tetragonal Nb3Si2 (space group P4/mbm), -1.6% biaxial strain parallel to (100) | MS1 | DOS within ~0.2 eV of EF: 0.629 states/eV per atom
orthorhombic Hf3WCo2Ge3 (space group Amm2) | PBEsol | DOS within ~0.2 eV of EF: 0.536 states/eV per atom
hexagonal NiSnPd3Al (space group P-6m2) | TASK | DOS within ~0.2 eV of EF: 0.403 states/eV per atom
orthorhombic TiPd3 (space group Pmmn), +1.5% biaxial strain parallel to (001) | PBEsol (remark: doubtful: the average over energy may be far from the value at the Fermi level itself, and can even change the other way) | DOS within ~0.2 eV of EF: 0.497 states/eV per atom
orthorhombic V2Pt3 (space group Immm), under 1.5 GPa pressure | PBEsol | DOS within ~0.2 eV of EF: 0.810 states/eV per atom
tetragonal Sr2Zn4GeSi3 (space group P-4m2) | WC | DOS within ~0.2 eV of EF: 0.186 states/eV per atom
Lu2Mn2O3Se2 (space group I4/mmm) | TM (remark: not the ground state) | DOS within ~0.2 eV of EF: 0.240 states/eV per atom | electron spin polarization in an energy window around EF: -31.08 % | largest on-site spin moment: 3.330 Bohr magnetons
tetragonal Y2Ga2Ge2N (space group I4/mmm) | r²SCAN | DOS within ~0.2 eV of EF: 0.316 states/eV per atom
tetragonal RuNi4Al5 (space group P4/mmm) | r²SCAN | DOS within ~0.2 eV of EF: 0.459 states/eV per atom
ScIrRuB2 (space group I-4m2) | r2SCAN+SOC | DOS within ~0.2 eV of EF: 0.324 states/eV per atom
PdNi2B (space group Cmcm), +1% biaxial strain in the (001) plane, other dimensions held | SCAN | DOS within ~0.2 eV of EF: 0.618 states/eV per atom
monoclinic Re3S3Se2Te (space group Cm) | r2SCAN+D3(BJ) | DOS within ~0.2 eV of EF: 0.324 states/eV per atom
TaMo2S4 (space group C2/m) | HSE06 | DOS within ~0.2 eV of EF: 0.155 states/eV per atom
hexagonal AlAuB4 (space group P6/mmm), at the lattice parameters of MgAuB4 | MS2 | DOS within ~0.2 eV of EF: 0.131 states/eV per atom
trigonal Ge3S4Te2 (space group P3m1), +1% biaxial strain parallel to (0001) | r2SCAN-L | DOS within ~0.2 eV of EF: 0.534 states/eV per atom
tetragonal Ag5Cu3 (space group I4mm), uniaxial [100] strain of -3%, laterally clamped | LDA | DOS within ~0.2 eV of EF: 0.247 states/eV per atom